With r2SCAN+rVV10, we obtain for SiH2 on OH/H-terminated Si(100)-(2×1), one of each per dimer, with the OH groups all on one side of the dimer row (adsorbed as the whole molecule, 0.85 per square nanometre) (remark: at best metastable, as a reacted form is lower in r2SCAN+rVV10) a Bader charge on the adsorbate (net, positive for electron loss) of 0.16 e and an adsorbate-induced shift of the vacuum level of 0.51 eV.